When monolayer MoS2, after replacing 0.7 S per nm² by 2 O each (1.40 nm² cell) is calculated with r2SCAN+rVV10 (remark: from a provisional projection), the mean ICOHP of the intact Mo–S back bonds before modification, for surface Mo bonded to 1 O of the added atoms is -3.46 eV and the back-bond strength as mean ICOHP after modification, intact Mo–S bonds of surface Mo bonded to 1 added O is -3.48 eV.